DFT results

With r2SCAN ΔSCF on r2SCAN+rVV10 geometries, we obtain for a Ta atom (in Cl4Ta; bonded to 4 Cl, and to 2 O of the surface) of the adsorbed product of the step O-H* + TaCl5 → O-TaCl4* + HCl on hydroxylated (-111) surface of monoclinic ZrO2 with 4.5 bridging OH groups per nm² (surface concentration Γ = 0.75 nm⁻²) (remark: not checked against measurements; the product may have lower forms; less sure for a transition metal in a compound) a ΔBE(Ta 4f7/2) vs. gas-phase TaCl5 (reference Ta bonded to 5 Cl) of -2.84 eV, an initial-state part of BE(Ta 4f7/2) − BE(4f7/2 of Ta bonded to 5 Cl in TaCl5 gas) of -1.73 eV and a final-state relaxation contribution to the Ta 4f7/2 chemical shift from tantalum bonded to 5 chlorine atoms in the free TaCl5 molecule of -1.11 eV.